Computed values

Mn2Sr2OSe2F2 (I4/mmm, tetragonal) by Boltzmann equation in the hybrid HSE06 (remark: without scattering by spins) => ratio of the best direction's lattice thermal conductivity to the worst's at 300 K by the Boltzmann equation in HSE06 1.99, lattice thermal conductivity in its worst direction at 300 K by the Boltzmann equation in HSE06 1.02 W/(m K), mean lattice thermal conductivity in HSE06 at 300 K 1.7 W/(m K)
Ta2Ti3N4 (P-3m1, trigonal) by r2SCAN => formation energy -1.61 eV per atom